Simulation summary

LAK + Landauer transport gives RuAl (CsCl structure) Σ3 (112)[1-10] STGB containing Cl substituted for Al (boundary loaded with 2.29 solute atoms per nm²) (remark: the same calculation in r2SCAN missed its lab check on pure metals' clean boundaries; may not be converged) a Δγ<sub>GB</sub> (specific resistance change from the clean GB) of 0.36 fΩ m², a RA product of 1.06 fΩ m², a ⟨R⟩, average electron reflection probability of 59.1 % and a conductance per area from the Landauer formula of 0.5589 ×10¹⁵ S/m².
PBEsol + Landauer transport gives interstitial O at the asymmetric 22° grain boundary (10 -9 -1 7)/(5 -11 6 7) in hcp Ru (site ranked 26 of 136 from the most stable by a learned potential, 0.84 solute atoms per nm²) (remark: the same calculation in r2SCAN missed its lab check on pure metals' clean boundaries; the solute changed the boundary's structure) a Δγ<sub>GB</sub> (specific resistance change from the clean GB) of -0.016 fΩ m², a RA product of 0.652 fΩ m², an average reflection probability R for electrons incident from the (10 -9 -1 7) grain of 50.2 %, an average reflection probability R for electrons incident from the (5 -11 6 7) grain of 51.3 % and a conductance per area from the Landauer formula of 0.7785 ×10¹⁵ S/m².
LAK + Landauer transport predicts that O interstitial at the asymmetric Σ17 (1 -5 5)/(-7 -1 1) grain boundary in bcc Mo (misorientation 61.9°) (MLIP stability rank 51/60 (rank 1 most stable), solute coverage 0.71 atoms/nm²) (remark: the same calculation in r2SCAN missed its lab check on pure metals' clean boundaries) has a Δγ<sub>GB</sub> (specific resistance change from the clean GB) of -0.027 fΩ m², a RA product of 0.998 fΩ m², an average reflection probability R for electrons incident from the (1 -5 5) grain of 52.4 %, an average reflection probability R for electrons incident from the (-7 -1 1) grain of 55.1 % and a conductance per area from the Landauer formula of 0.5386 ×10¹⁵ S/m².
PBEsol + Landauer transport gives Mn-decorated Σ5 (310)[001] symmetric tilt GB in face-centred cubic Rh (substitutional solute on the Rh site, 1.09 atoms nm⁻²) (remark: the same calculation in r2SCAN missed its lab check on pure metals' clean boundaries; what a magnetic solute adds depends strongly on the functional; may not be converged) a Δγ<sub>GB</sub> (specific resistance change from the clean GB) of -0.013 fΩ m², a RA product of 0.531 fΩ m², a ⟨R⟩, average electron reflection probability of 55.5 % and a conductance per area from the Landauer formula of 1.046 ×10¹⁵ S/m².
PBEsol + Landauer transport predicts that the Mo-substituted Σ5 (310)[001] STGB (Ni site) of CsCl-type NiAl (boundary loaded with 3.86 solute atoms per nm²) (remark: the same calculation in r2SCAN missed its lab check on pure metals' clean boundaries; may not be converged) has a Δγ<sub>GB</sub> (specific resistance change from the clean GB) of 0.24 fΩ m², a RA product of 0.796 fΩ m², a ⟨R⟩, average electron reflection probability of 44.5 % and a conductance per area from the Landauer formula of 0.5588 ×10¹⁵ S/m².
r2SCAN + Landauer transport gives O at the fcc Cu Σ13(320)[001] STGB (interstitial, 4.34 solute atoms/nm²) (remark: this method missed its lab check on pure metals' clean boundaries; the solute changed the boundary's structure; may not be converged) a Δγ<sub>GB</sub> (specific resistance change from the clean GB) of 0.622 fΩ m², a RA product of 0.740 fΩ m², a ⟨R⟩, average electron reflection probability of 46.3 % and a conductance per area from the Landauer formula of 0.6259 ×10¹⁵ S/m².
LAK + Landauer transport gives Sc-decorated Σ5 (210)[001] symmetric tilt GB in face-centred cubic Ir (substitutional solute on the Ir site, 1.21 atoms nm⁻²) (remark: the same calculation in r2SCAN missed its lab check on pure metals' clean boundaries; may not be converged) a Δγ<sub>GB</sub> (specific resistance change from the clean GB) of 0.073 fΩ m², a RA product of 0.558 fΩ m², a ⟨R⟩, average electron reflection probability of 53.0 % and a conductance per area from the Landauer formula of 0.9496 ×10¹⁵ S/m².
r2SCAN + Landauer transport predicts that S substituting for Ti at the (113) twin boundary in C54 TiSi2 (1.4 solute atoms per nm², with a the shortest axis and c the longest) (remark: this method missed its lab check on pure metals' clean boundaries; may not be converged) has a Δγ<sub>GB</sub> (specific resistance change from the clean GB) of 0.52 fΩ m², a RA product of 2.19 fΩ m², a ⟨R⟩, average electron reflection probability of 56.9 % and a conductance per area from the Landauer formula of 0.2593 ×10¹⁵ S/m².